Q: What does r²SCAN+rVV10 give for orthorhombic tantalum disulfide (TaS2) (#42)?
A: The dNN(Ta–S) is 2.47 Å.

Task: estimate the r²SCAN+rVV10 result for monoclinic CoBi3 (#14).
Answer: shortest Co–Co bond length 2.59 Å and dNN(Co–Bi) 2.66 Å

Q: What does DFT (r2SCAN) give for orthorhombic Li3AsSe4 (#31)?
A: The dNN(As–Se) is 2.32 Å and the dNN(Li–Se) is 2.51 Å.

Task: estimate the r²SCAN+rVV10 result for monoclinic ZrSnSe3 (#12).
Answer: dNN(Zr–Se) 2.61 Å and dNN(Sn–Se) 2.71 Å

Q: What does r²SCAN+rVV10 give for C9H10EuN3O9 (P-1)?
A: The shortest C–C bond length is 1.38 Å and the dNN(Eu–O) is 2.31 Å.

Task: estimate the r²SCAN+rVV10 result for RbAg2ReBr8 (P-1).
Answer: dNN(Re–Br) 2.49 Å, dNN(Ag–Br) 2.66 Å and dNN(Rb–Br) 3.36 Å

Task: estimate the r²SCAN+rVV10 result for Au3VTe4 (P-43m).
Answer: dNN(V–Te) 2.66 Å and dNN(Au–Te) 2.67 Å

Q: What does DFT (r2SCAN) give for orthorhombic Sc4GaSnN (#63)?
A: The dNN(Sc–N) is 2.16 Å, the dNN(Sc–Ga) is 2.95 Å and the dNN(Sc–Sn) is 2.95 Å.

Task: estimate the DFT (r2SCAN) result for RbCoScS3 (P21/m).
Answer: dNN(Co–S) 2.25 Å, dNN(Sc–S) 2.52 Å and dNN(Rb–S) 3.31 Å

Q: What does DFT (r2SCAN) give for Sr2RhGa7 (P-4m2)?
A: The shortest Ga–Ga bond length is 2.55 Å, the dNN(Rh–Ga) is 2.55 Å and the dNN(Sr–Ga) is 3.31 Å.

Q: What does r²SCAN+U give for monoclinic Sr6Ni2RuO12 (#12)?
A: The dNN(Ru–O) is 1.90 Å, the dNN(Ni–O) is 1.92 Å and the dNN(Sr–O) is 2.45 Å.

Task: estimate the DFT (r2SCAN) result for tetragonal Dy5Ga3 (#140).
Answer: shortest Ga–Ga bond length 2.60 Å and dNN(Dy–Ga) 3.02 Å